Formula	Case	Functional	Remark	Result
rearranged NH2/NH-terminated amorphous Si3N4 after replacement of 2.6 NH2/nm² with Br	1.16 nm² slab cell	r²SCAN+rVV10	from a provisional projection; one patch of a glass that a learned potential made	avg. ICOHP (Si–N back bonds, intact), before modification, surface Si binding 1 added Br -7.84 eV; mean ICOHP of the intact Si–N back bonds after modification, for surface Si bonded to 1 added Br -7.86 eV
initially bare GaN(10-10) after substitution of 3.0 N per nm², each by 3 Cl	0.99 nm² slab cell	r²SCAN+rVV10	a rebuilt layer, which a real surface needn't reach; from a provisional projection	avg. ICOHP (Ga–N back bonds, intact), before modification, surface Ga binding 1 added Cl -6.14 eV; mean ICOHP of the intact Ga–N back bonds after modification, for surface Ga bonded to 1 added Cl -6.06 eV
AlN(0001), with NH2 on three in four of the top Al atoms and NH3 on the rest, after replacing 3.0 NH2 per nm² by Cl	1.00 nm² cell	r²SCAN+rVV10	from a provisional projection; the polar slab has an unscreened field	avg. ICOHP (Al–N back bonds, intact), before modification, surface Al binding 1 added Cl -5.56 eV; mean ICOHP of the intact Al–N back bonds after modification, for surface Al bonded to 1 added Cl -5.67 eV
initially bare TiN(100) after substitution of 2.8 N per nm², each by 2 O	0.71 nm² slab cell	r²SCAN+rVV10	a rebuilt layer, which a real surface needn't reach; from a provisional projection	avg. ICOHP (Ti–N back bonds, intact), before modification, surface Ti binding 1 added O -3.38 eV; mean ICOHP of the intact Ti–N back bonds after modification, for surface Ti bonded to 1 added O -3.57 eV